Relaxed structures from a DFT study of Cl on O's site next to Ge on Al's site in Al2O3 (R-3c)

They can include metastable forms and reference structures, such as a clean host or a free molecule. Learned potentials proposed many of the starting structures, and made any amorphous part.

A periodic cell (Al75ClGeO113), relaxed in HSE06:
190
Lattice="4.7529 10.9763 -4.3267 7.1293 -9.6043 -4.3267 -11.8822 -1.372 -4.3267" pbc="T T T"
O -0.742 -1.465 -11.902
O 1.648 0.117 -11.903
O -0.929 1.375 -11.891
Al -0.005 0.012 -11.056
Al -0.037 -2.715 -10.583
Al -2.382 1.373 -10.575
Al 2.37 1.381 -10.575
O 0.852 -4.116 -9.829
O 3.091 -2.753 -9.846
O 0.706 -1.225 -9.758
O -4.04 1.255 -9.756
O -3.835 4.122 -9.752
O -1.643 -5.37 -9.736
O -3.815 -4.115 -9.723
O -1.659 -2.839 -9.728
O -4.021 -1.259 -9.736
O 5.488 -1.263 -9.732
O -1.469 0.014 -9.729
O 3.303 0.021 -9.745
O 0.715 1.279 -9.743
O 5.482 1.253 -9.736
O -1.661 2.859 -9.732
O 3.094 2.855 -9.725
O 0.914 4.123 -9.726
O -1.659 5.377 -9.726
Al -4.758 2.754 -8.962
Al -4.714 -5.488 -8.858
Al 0.014 -5.488 -8.927
Al -2.379 -1.357 -8.883
Al 7.137 -1.36 -8.888
Al 2.364 -1.339 -8.937
Al 4.745 2.73 -8.89
Al -0.01 2.752 -8.892
Al -2.388 6.861 -8.89
Al -4.751 -8.231 -8.388
Al -2.365 -4.111 -8.407
Al -4.765 -0.034 -8.444
Al 0.004 0.015 -8.408
Al 4.75 -0.011 -8.418
Al 9.507 0.009 -8.413
Al -2.395 4.113 -8.408
Al 2.377 4.123 -8.413
Al -4.748 8.257 -8.436
Ge 2.35 -3.995 -7.929
O -0.923 -9.606 -7.577
O -3.115 -8.356 -7.559
O -0.808 -6.784 -7.589
O -3.297 -5.476 -7.555
O -0.718 -4.219 -7.575
O -3.108 -2.632 -7.563
O 6.467 -2.606 -7.554
O 1.444 -2.319 -7.553
O -5.679 -1.39 -7.578
O 3.822 -1.395 -7.584
O 8.605 -1.356 -7.563
O -0.973 -1.329 -7.558
O -3.135 -0.107 -7.571
O 6.404 -0.111 -7.576
O 1.663 -0.003 -7.594
O -5.558 1.417 -7.638
O -0.729 1.493 -7.567
O 4.037 1.483 -7.575
O 8.774 1.489 -7.575
O -3.323 2.683 -7.617
O 6.209 2.739 -7.567
O 1.451 2.769 -7.567
O -5.485 3.984 -7.602
O -0.744 4.004 -7.561
O 4.02 4.001 -7.57
O 8.772 4.012 -7.578
O -7.87 5.618 -7.603
O -3.131 5.603 -7.58
O 1.652 5.606 -7.569
O -0.924 6.849 -7.56
O -5.713 6.913 -7.624
O -3.093 8.137 -7.609
O -5.47 -6.752 -7.542
O 1.308 -5.731 -7.549
O 4.43 -4.281 -7.484
O -5.471 -4.225 -7.542
Al -4.843 5.613 -6.774
Al -7.128 -6.858 -6.727
Al -2.402 -6.868 -6.728
Al 2.395 -6.915 -6.715
Al -4.752 -2.749 -6.72
Al -0.089 -2.702 -6.699
Al 4.822 -2.718 -6.706
Al 9.525 -2.732 -6.723
Al -7.205 1.328 -6.737
Al -2.366 1.362 -6.731
Al 2.389 1.409 -6.738
Al 7.127 1.369 -6.744
Al 0.01 5.484 -6.722
Al 4.75 5.486 -6.74
Al -2.382 9.601 -6.737
Al -4.868 2.504 -6.405
Al -0.024 -5.538 -6.256
Al -7.127 -1.394 -6.252
Al 2.341 -1.317 -6.253
Al 0.025 2.743 -6.253
Al 4.762 2.736 -6.259
Al 2.388 6.863 -6.252
Al 7.124 6.867 -6.262
Al 2.371 -9.622 -6.246
Al -4.761 -5.482 -6.23
Al -2.409 -1.355 -6.246
Al 7.161 -1.369 -6.246
Al -9.496 2.755 -6.241
Al -2.374 6.858 -6.245
Al 4.805 -5.48 -6.145
O 3.288 -2.753 -5.456
O 3.105 -8.13 -5.405
O 0.915 -6.886 -5.371
O 5.703 -6.863 -5.375
O -1.656 -5.6 -5.404
O 3.1 -5.594 -5.425
O 7.894 -5.61 -5.368
O -8.784 -4.002 -5.421
O -4.026 -4.008 -5.391
O 0.732 -4.002 -5.449
O -6.208 -2.755 -5.408
O -1.475 -2.733 -5.402
O -8.781 -1.484 -5.42
O -4.037 -1.495 -5.402
O 0.704 -1.459 -5.361
O 5.497 -1.488 -5.408
O -6.411 0.091 -5.415
O -1.657 0.114 -5.398
O 3.109 0.115 -5.412
O -3.846 1.321 -5.432
O 5.67 1.349 -5.424
O -8.599 1.354 -5.419
O 0.932 1.38 -5.398
O -6.432 2.585 -5.449
O -1.594 2.608 -5.375
O 3.12 2.628 -5.414
Cl -3.944 4.119 -5.376
O 0.765 4.233 -5.417
O 5.479 4.227 -5.434
O -1.389 5.492 -5.388
O 3.307 5.487 -5.416
O 0.759 6.764 -5.397
O 5.48 6.753 -5.42
O 3.104 8.352 -5.418
O 0.924 9.605 -5.405
O 5.527 -4.001 -5.315
Al 4.754 -8.234 -4.558
Al -2.379 -4.117 -4.561
Al 2.369 -4.108 -4.575
Al -9.505 -0.004 -4.559
Al -4.768 -0.027 -4.556
Al -0.004 0.015 -4.551
Al 4.75 -0.014 -4.572
Al 2.402 4.104 -4.567
Al 4.744 8.243 -4.584
Al -2.038 4.088 -4.38
Al 2.36 -6.863 -4.082
Al -4.757 -2.762 -4.078
Al 4.774 -2.759 -4.069
Al -0.001 -2.728 -4.079
Al -2.371 1.35 -4.072
Al -7.139 1.374 -4.081
Al 2.377 1.358 -4.097
Al 0.095 5.536 -4.071
Al 4.75 5.495 -4.094
O 1.645 -5.371 -3.255
O -0.915 -4.112 -3.255
O 3.827 -4.117 -3.25
O 1.649 -2.856 -3.258
O 4.023 -1.278 -3.256
O 4.014 1.227 -3.255
O 3.839 4.111 -3.256
O -3.105 -2.858 -3.241
O -5.48 -1.28 -3.24
O -0.739 -1.26 -3.233
O -3.3 -0.012 -3.242
O 1.457 0 -3.243
O -5.477 1.223 -3.247
O -0.715 1.249 -3.227
O -3.028 2.831 -3.19
O 1.697 2.84 -3.235
O -0.694 4.076 -3.21
O 1.699 5.386 -3.237
Al -2.38 -1.377 -2.399
Al 2.373 -1.372 -2.414
Al 0.078 2.699 -2.367
Al -0.006 -0.011 -1.92
O 0.918 -1.368 -1.099
O -1.653 -0.107 -1.077
O 0.734 1.468 -1.072

A periodic cell (Al75ClGeO113, charge -1, net moment 1 μB), relaxed in HSE06:
190
Lattice="4.7529 10.9763 -4.3267 7.1293 -9.6043 -4.3267 -11.8822 -1.372 -4.3267" pbc="T T T"
O -0.725 -1.449 -11.91
O 1.655 0.116 -11.887
O -0.935 1.377 -11.882
Al 0.003 0.01 -11.056
Al 0.006 -2.739 -10.583
Al -2.375 1.365 -10.578
Al 2.375 1.373 -10.562
O -3.815 4.121 -9.752
O -1.661 -5.395 -9.715
O -3.846 -4.08 -9.662
O 0.913 -4.13 -9.745
O -1.639 -2.861 -9.741
O 3.074 -2.845 -9.743
O -4.008 -1.271 -9.74
O 0.721 -1.26 -9.736
O 5.486 -1.247 -9.734
O -1.461 -0.008 -9.738
O 3.296 -0.007 -9.735
O -4.015 1.252 -9.734
O 0.712 1.251 -9.74
O 5.487 1.259 -9.744
O -1.658 2.846 -9.747
O 3.095 2.85 -9.714
O 0.918 4.121 -9.707
O -1.651 5.383 -9.734
Al -4.768 -5.473 -8.864
Al -0.013 -5.505 -8.897
Al -2.367 -1.387 -8.898
Al 2.368 -1.369 -8.894
Al 7.136 -1.395 -8.883
Al -4.736 2.738 -8.906
Al -0.012 2.744 -8.907
Al 4.749 2.734 -8.913
Al -2.365 6.861 -8.885
Al -4.761 -8.232 -8.383
Al -2.385 -4.132 -8.406
Al 2.365 -4.124 -8.418
Al -4.744 -0.026 -8.423
Al -0.007 -0.002 -8.419
Al 4.763 -0.016 -8.419
Al 9.498 0.009 -8.418
Al -2.393 4.122 -8.43
Al -4.734 8.253 -8.416
Al 2.359 4.115 -8.274
O 1.447 -5.493 -7.577
O -5.489 -4.23 -7.558
O -0.732 -4.232 -7.575
O 4.003 -4.228 -7.567
O -3.093 -2.632 -7.566
O 1.639 -2.643 -7.58
O 6.399 -2.631 -7.569
O -5.665 -1.39 -7.569
O -0.921 -1.374 -7.586
O 3.831 -1.39 -7.59
O 8.595 -1.366 -7.567
O -3.107 -0.127 -7.575
O 1.641 -0.135 -7.579
O 6.409 -0.123 -7.57
O -5.448 1.451 -7.551
O -0.772 1.461 -7.577
O 4.049 1.462 -7.614
O 8.783 1.483 -7.573
O -3.309 2.742 -7.581
O 1.409 2.653 -7.596
O 6.241 2.722 -7.58
O -5.442 4.037 -7.601
O -0.765 3.995 -7.625
O 4.113 4.01 -7.616
O 8.771 4.004 -7.574
O -3.114 5.616 -7.59
O -7.825 5.662 -7.583
O 1.593 5.689 -7.606
O -5.66 6.897 -7.564
O -0.934 6.88 -7.573
O -3.1 8.137 -7.565
O -0.922 -9.606 -7.545
O -3.107 -8.341 -7.542
O -5.489 -6.75 -7.544
O -0.735 -6.746 -7.542
O -3.303 -5.492 -7.541
Al 4.79 5.55 -6.834
Al -7.124 -6.871 -6.731
Al -2.384 -6.86 -6.668
Al 2.373 -6.862 -6.736
Al -4.74 -2.75 -6.731
Al -0.012 -2.748 -6.748
Al 4.756 -2.75 -6.742
Al 9.512 -2.745 -6.718
Al 2.411 1.3 -6.718
Al 7.15 1.347 -6.733
Al -2.415 1.354 -6.733
Al -4.743 5.508 -6.729
Al -0.088 5.493 -6.721
Al -2.368 9.613 -6.722
Al -7.001 1.186 -6.579
Al 4.743 -5.485 -6.254
Al -2.376 -1.37 -6.257
Al 2.371 -1.413 -6.255
Al -0.085 2.689 -6.281
Al 4.827 2.721 -6.28
Al 7.211 6.909 -6.282
Al 2.383 6.954 -6.289
Al 2.378 -9.608 -6.237
Al -4.753 -5.49 -6.231
Al -0.004 -5.488 -6.249
Al -7.132 -1.442 -6.249
Al 7.131 -1.387 -6.241
Al -9.682 2.736 -6.244
Al -4.746 2.752 -6.249
Al -2.411 6.897 -6.245
Ge 2.327 4.155 -5.456
O 5.543 4.279 -5.473
O 3.557 5.846 -5.5
O 3.104 -8.123 -5.407
O 0.931 -6.864 -5.418
O 5.644 -6.862 -5.399
O -1.643 -5.602 -5.395
O 3.103 -5.604 -5.416
O -8.741 -3.965 -5.42
O -4.022 -3.99 -5.416
O 0.738 -3.997 -5.435
O 5.478 -4.003 -5.403
O -6.195 -2.757 -5.4
O 3.305 -2.768 -5.424
O -1.456 -2.732 -5.439
O -8.775 -1.475 -5.398
O -4.018 -1.484 -5.404
O 0.716 -1.479 -5.424
O 5.478 -1.487 -5.407
O -6.386 0.028 -5.351
O 3.092 0.004 -5.407
O -1.653 0.108 -5.41
O 5.716 1.349 -5.409
O -8.566 1.365 -5.366
O -3.856 1.352 -5.41
O 0.919 1.389 -5.4
O 3.269 2.343 -5.428
O -6.364 2.591 -5.363
O -1.719 2.607 -5.422
O -4.032 4.234 -5.415
O 0.325 4.212 -5.431
O -1.556 5.565 -5.403
O 0.75 6.731 -5.399
O 5.638 6.913 -5.431
O 3.115 8.422 -5.426
O 0.918 9.606 -5.4
O 7.788 -5.61 -5.331
Al 4.747 -8.226 -4.563
Al -2.365 -4.107 -4.597
Al 2.38 -4.116 -4.591
Al -9.517 0.01 -4.557
Al 0.007 0.017 -4.567
Al 4.728 -0.003 -4.577
Al -2.371 4.14 -4.577
Al 4.761 8.328 -4.58
Al -4.739 -0.017 -4.539
Al 4.925 5.749 -4.257
Al 2.381 -6.865 -4.098
Al -4.742 -2.744 -4.085
Al 0.017 -2.708 -4.122
Al 4.758 -2.743 -4.099
Al -2.392 1.383 -4.097
Al -7.15 1.379 -4.021
Al 2.364 1.447 -4.03
Al 0.046 5.451 -4.037
O 1.68 -5.348 -3.281
O -0.901 -4.068 -3.34
O 3.852 -4.115 -3.253
O 1.675 -2.827 -3.283
O -0.718 -1.243 -3.255
O -3.125 2.854 -3.252
Cl 3.904 4.097 -3.339
O -3.092 -2.807 -3.249
O -5.468 -1.269 -3.232
O 4.031 -1.28 -3.238
O -3.302 0.013 -3.243
O 1.452 0.013 -3.245
O -5.486 1.248 -3.228
O 4.047 1.21 -3.201
O -0.756 1.257 -3.244
O -0.963 4.112 -3.217
O 1.588 2.757 -3.068
O 1.536 5.444 -3.055
Al -2.363 -1.329 -2.407
Al 2.372 -1.35 -2.418
Al -0.053 2.722 -2.379
Al 0.002 0.023 -1.925
O 0.937 -1.33 -1.09
O -1.655 -0.085 -1.089
O 0.687 1.464 -1.014

A periodic cell (Al75ClGeO113, charge -2), relaxed in HSE06:
190
Lattice="4.7529 10.9763 -4.3267 7.1293 -9.6043 -4.3267 -11.8822 -1.372 -4.3267" pbc="T T T"
O -0.727 -1.452 -11.91
O 1.653 0.108 -11.885
O -0.942 1.374 -11.879
Al 0 0.006 -11.055
Al 0.008 -2.742 -10.581
Al -2.38 1.36 -10.576
Al 2.374 1.374 -10.56
O 0.698 1.237 -9.753
O -1.668 2.842 -9.754
O -3.82 4.12 -9.754
O -1.655 -5.389 -9.689
O 0.914 -4.133 -9.746
O -1.635 -2.858 -9.736
O 3.063 -2.843 -9.745
O -4.01 -1.272 -9.736
O 0.717 -1.265 -9.734
O 5.483 -1.245 -9.734
O -1.469 -0.015 -9.739
O 3.293 -0.013 -9.734
O -4.015 1.249 -9.728
O 5.487 1.257 -9.741
O 3.111 2.817 -9.738
O 0.889 4.124 -9.722
O -1.663 5.387 -9.739
O -3.849 -4.059 -9.626
Al -4.763 -5.473 -8.854
Al -0.011 -5.507 -8.882
Al -2.37 -1.391 -8.892
Al 2.363 -1.369 -8.891
Al 7.13 -1.41 -8.874
Al -4.739 2.736 -8.901
Al 4.727 2.744 -8.93
Al -0.003 2.755 -8.936
Al -2.369 6.864 -8.888
Al -4.754 -8.231 -8.363
Al -2.386 -4.142 -8.382
Al 2.37 -4.126 -8.42
Al -4.748 -0.027 -8.421
Al -0.012 0.004 -8.417
Al 4.761 -0.011 -8.419
Al 9.494 0.002 -8.415
Al -2.398 4.121 -8.438
Al -4.74 8.254 -8.418
Al 2.334 4.111 -7.867
O -0.774 3.991 -7.651
O -0.919 -9.62 -7.554
O 1.455 -5.488 -7.574
O -5.498 -4.228 -7.554
O -0.72 -4.219 -7.58
O 4.008 -4.229 -7.568
O -3.09 -2.629 -7.557
O 1.642 -2.646 -7.578
O 6.408 -2.642 -7.57
O -5.667 -1.391 -7.569
O -0.921 -1.371 -7.582
O 3.834 -1.393 -7.591
O 8.597 -1.367 -7.556
O -3.115 -0.132 -7.57
O 1.638 -0.146 -7.575
O 6.406 -0.129 -7.566
O -0.802 1.446 -7.578
O 4.045 1.463 -7.61
O 8.782 1.478 -7.57
O 1.361 2.563 -7.632
O -3.316 2.743 -7.581
O 6.253 2.71 -7.578
O -5.447 4.035 -7.6
O 4.181 4.012 -7.64
O 8.765 4.001 -7.574
O -3.127 5.618 -7.601
O -7.828 5.658 -7.583
O 1.54 5.765 -7.634
O -5.663 6.895 -7.564
O -0.949 6.891 -7.577
O -3.108 8.141 -7.566
O -3.106 -8.346 -7.53
O -5.504 -6.749 -7.549
O -0.731 -6.742 -7.53
O -3.307 -5.494 -7.528
O -5.448 1.448 -7.545
Al 4.8 5.555 -6.841
Al -7.129 -6.872 -6.734
Al 2.375 -6.861 -6.734
Al -4.744 -2.751 -6.73
Al 4.767 -2.753 -6.749
Al -0.01 -2.744 -6.746
Al 9.519 -2.736 -6.688
Al -2.428 1.35 -6.73
Al 2.409 1.293 -6.706
Al 7.147 1.342 -6.731
Al -4.748 5.504 -6.731
Al -0.125 5.495 -6.723
Al -2.369 9.614 -6.72
Al -2.381 -6.86 -6.569
Al -6.999 1.192 -6.568
Al 4.746 -5.484 -6.258
Al -2.378 -1.371 -6.25
Al 2.374 -1.417 -6.256
Al -0.099 2.673 -6.302
Al 4.825 2.727 -6.282
Al 2.376 6.949 -6.298
Al 7.211 6.911 -6.282
Al 2.377 -9.61 -6.23
Al -4.753 -5.495 -6.227
Al -0.006 -5.484 -6.246
Al -7.136 -1.437 -6.248
Al 7.132 -1.393 -6.235
Al -9.681 2.736 -6.219
Al -4.749 2.754 -6.244
Al -2.427 6.909 -6.25
O 0.241 4.204 -5.47
O 5.549 4.276 -5.468
O 3.569 5.837 -5.526
O 3.108 -8.127 -5.406
O 0.945 -6.864 -5.424
O 5.639 -6.864 -5.398
O -1.622 -5.567 -5.42
O 3.109 -5.603 -5.415
O -8.744 -3.961 -5.422
O -4.031 -3.976 -5.426
O 0.746 -3.992 -5.434
O 5.482 -4.002 -5.404
O -6.202 -2.751 -5.4
O 3.307 -2.769 -5.424
O -1.454 -2.727 -5.436
O -8.782 -1.473 -5.4
O -4.022 -1.478 -5.402
O 0.718 -1.477 -5.421
O 5.475 -1.485 -5.408
O -6.385 0.026 -5.351
O 3.093 0.002 -5.412
O -1.656 0.103 -5.401
O -3.862 1.35 -5.407
O 5.714 1.349 -5.406
O 0.915 1.392 -5.389
O 3.27 2.352 -5.427
O -1.733 2.595 -5.424
O -4.029 4.235 -5.415
Ge 2.283 4.176 -5.402
O -1.588 5.582 -5.422
O 0.75 6.723 -5.387
O 5.642 6.912 -5.425
O 3.113 8.416 -5.423
O 0.914 9.601 -5.39
O 7.784 -5.619 -5.307
O -8.56 1.366 -5.349
O -6.353 2.59 -5.343
Al 4.748 -8.227 -4.56
Al -2.364 -4.128 -4.617
Al 2.384 -4.117 -4.591
Al 0.01 0.019 -4.56
Al 4.722 0.001 -4.576
Al -2.353 4.149 -4.587
Al 4.758 8.321 -4.578
Al -9.52 0.014 -4.547
Al -4.744 -0.017 -4.533
Al 4.912 5.734 -4.264
Al 2.375 -6.873 -4.098
Al -4.736 -2.744 -4.085
Al 0.013 -2.709 -4.124
Al 4.759 -2.741 -4.102
Al -2.393 1.384 -4.094
Al -7.159 1.385 -4.005
Al 2.362 1.483 -4.021
Al 0.12 5.414 -4.037
O 1.688 -5.344 -3.281
O -0.902 -4.066 -3.345
O 3.85 -4.112 -3.254
O 1.674 -2.825 -3.282
O -3.123 2.856 -3.251
Cl 3.906 4.099 -3.309
O -3.093 -2.785 -3.245
O -5.468 -1.27 -3.229
O 4.028 -1.278 -3.241
O -0.715 -1.242 -3.249
O -3.303 0.016 -3.237
O 1.453 0.019 -3.244
O -5.486 1.245 -3.222
O 4.046 1.213 -3.196
O -0.759 1.257 -3.235
O -0.953 4.108 -3.217
O 1.587 2.737 -3.006
O 1.513 5.463 -2.95
Al -2.364 -1.328 -2.403
Al 2.369 -1.345 -2.42
Al -0.058 2.719 -2.357
Al 0.001 0.022 -1.92
O 0.933 -1.334 -1.09
O -1.658 -0.089 -1.085
O 0.676 1.452 -0.992

A periodic cell (Al75ClGeO113), relaxed in DD-r2SCAN (32.2% exact exchange):
190
Lattice="4.7188 10.8976 -4.2966 7.0782 -9.5354 -4.2966 -11.797 -1.3622 -4.2966" pbc="T T T"
O -0.739 -1.453 -11.821
O 1.633 0.116 -11.822
O -0.924 1.366 -11.811
Al -0.007 0.013 -10.981
Al -0.039 -2.694 -10.51
Al -2.367 1.365 -10.505
Al 2.351 1.372 -10.504
O 3.066 -2.73 -9.781
O -1.635 -5.332 -9.671
O -3.791 -4.084 -9.657
O 0.846 -4.082 -9.749
O -1.649 -2.817 -9.661
O 5.446 -1.254 -9.667
O -3.995 -1.25 -9.671
O 0.698 -1.215 -9.693
O -1.462 0.015 -9.663
O 3.277 0.022 -9.679
O -4.013 1.247 -9.69
O 5.44 1.246 -9.671
O 0.708 1.271 -9.677
O -1.651 2.839 -9.666
O 3.069 2.834 -9.66
O -3.811 4.093 -9.686
O 0.904 4.094 -9.66
O -1.649 5.339 -9.661
Al 0.005 -5.452 -8.865
Al 2.344 -1.327 -8.878
Al -4.727 2.734 -8.899
Al -4.682 -5.449 -8.798
Al -2.365 -1.346 -8.823
Al 7.084 -1.35 -8.827
Al -0.012 2.733 -8.832
Al 4.708 2.711 -8.83
Al -2.373 6.813 -8.83
Al -2.353 -4.08 -8.351
Al -4.734 -0.032 -8.388
Al 0 0.015 -8.353
Al 4.714 -0.011 -8.362
Al 9.437 0.01 -8.357
Al -2.38 4.084 -8.353
Al 2.357 4.093 -8.357
Al -4.717 8.197 -8.379
Al -4.72 -8.172 -8.333
Ge 2.311 -3.963 -7.869
O -5.52 1.408 -7.586
O -3.301 2.665 -7.566
O -5.674 6.864 -7.571
O -3.073 8.08 -7.558
O -0.919 -9.537 -7.526
O -3.096 -8.295 -7.508
O -5.433 -6.704 -7.492
O -0.807 -6.736 -7.539
O 1.292 -5.683 -7.501
O -3.275 -5.436 -7.504
O -5.435 -4.193 -7.491
O -0.72 -4.188 -7.522
O -3.09 -2.612 -7.512
O 6.421 -2.586 -7.503
O 1.424 -2.312 -7.51
O -5.64 -1.379 -7.527
O 3.79 -1.386 -7.534
O -0.97 -1.317 -7.507
O 8.543 -1.345 -7.512
O -3.116 -0.104 -7.52
O 6.355 -0.109 -7.525
O 1.647 -0.007 -7.542
O -0.727 1.482 -7.517
O 4.004 1.472 -7.525
O 8.708 1.479 -7.525
O 1.439 2.747 -7.517
O 6.163 2.72 -7.517
O -5.449 3.959 -7.549
O -0.741 3.977 -7.51
O 3.988 3.974 -7.52
O 8.706 3.985 -7.527
O -7.814 5.577 -7.548
O -3.11 5.564 -7.53
O 1.638 5.566 -7.519
O -0.919 6.801 -7.51
O 4.416 -4.251 -7.435
Al 2.375 -6.861 -6.67
Al -7.08 -6.807 -6.681
Al -2.389 -6.819 -6.682
Al -4.721 -2.728 -6.674
Al -0.097 -2.68 -6.653
Al 4.786 -2.702 -6.664
Al 9.454 -2.712 -6.677
Al -7.155 1.319 -6.692
Al -2.351 1.354 -6.685
Al 2.37 1.397 -6.693
Al 7.073 1.361 -6.699
Al 0.008 5.446 -6.677
Al 4.714 5.447 -6.694
Al -4.808 5.574 -6.727
Al -2.368 9.533 -6.691
Al -4.835 2.489 -6.362
Al 2.352 -9.551 -6.205
Al -0.03 -5.497 -6.214
Al -4.73 -5.442 -6.189
Al -7.079 -1.383 -6.212
Al 7.106 -1.358 -6.206
Al -2.396 -1.343 -6.205
Al 2.322 -1.309 -6.214
Al -9.43 2.736 -6.201
Al 0.023 2.724 -6.213
Al 4.725 2.717 -6.218
Al -2.359 6.809 -6.203
Al 2.369 6.815 -6.211
Al 7.071 6.819 -6.221
Al 4.769 -5.44 -6.106
O 3.08 -8.071 -5.369
O -1.648 -5.559 -5.367
O 3.076 -5.552 -5.39
O -8.723 -3.974 -5.385
O -3.999 -3.978 -5.356
O 0.723 -3.973 -5.414
O -6.167 -2.734 -5.373
O -1.469 -2.712 -5.365
O 3.262 -2.733 -5.419
O -8.72 -1.473 -5.384
O -4.011 -1.482 -5.366
O 5.454 -1.476 -5.373
O -6.367 0.091 -5.38
O -1.647 0.113 -5.363
O 3.084 0.113 -5.377
O -8.54 1.344 -5.384
O -3.821 1.313 -5.396
O 5.626 1.341 -5.389
O 0.922 1.369 -5.363
O -6.389 2.568 -5.413
O 3.096 2.609 -5.379
O 0.76 4.202 -5.383
O 5.437 4.197 -5.397
O 3.28 5.449 -5.38
O -1.378 5.453 -5.355
O 0.753 6.718 -5.362
O 5.439 6.706 -5.384
O 3.081 8.292 -5.382
O 0.914 9.537 -5.369
O 0.904 -6.835 -5.338
O 5.66 -6.813 -5.34
O 7.837 -5.569 -5.332
O 5.486 -3.973 -5.277
O 0.697 -1.449 -5.329
O -1.584 2.591 -5.34
Cl -3.918 4.091 -5.335
Al 4.708 8.184 -4.552
Al 4.718 -8.174 -4.529
Al -2.366 -4.087 -4.53
Al 2.35 -4.078 -4.544
Al -9.439 -0.004 -4.529
Al -4.737 -0.026 -4.525
Al -0.006 0.015 -4.521
Al 4.713 -0.014 -4.542
Al 2.383 4.075 -4.537
Al -2.023 4.061 -4.35
Al 2.341 -6.813 -4.058
Al -4.726 -2.74 -4.052
Al -0.004 -2.708 -4.054
Al 2.358 1.348 -4.072
Al -7.091 1.364 -4.056
Al 4.713 5.457 -4.068
Al 4.737 -2.738 -4.045
Al -2.355 1.341 -4.046
Al 0.093 5.496 -4.046
O 1.63 -5.332 -3.235
O -0.911 -4.082 -3.234
O 3.797 -4.087 -3.229
O -3.086 -2.836 -3.221
O 1.634 -2.834 -3.238
O -5.444 -1.269 -3.219
O -0.736 -1.252 -3.213
O 3.992 -1.269 -3.235
O -3.278 -0.011 -3.221
O 1.445 0 -3.224
O -5.441 1.218 -3.227
O -0.712 1.24 -3.207
O 3.983 1.219 -3.235
O -3.008 2.81 -3.167
O 1.684 2.818 -3.215
O -0.682 4.042 -3.195
O 3.811 4.082 -3.235
O 1.686 5.348 -3.217
Al -2.366 -1.366 -2.383
Al 2.354 -1.362 -2.399
Al 0.076 2.678 -2.352
Al -0.008 -0.011 -1.91
O 0.908 -1.358 -1.093
O -1.643 -0.105 -1.073
O 0.727 1.456 -1.066
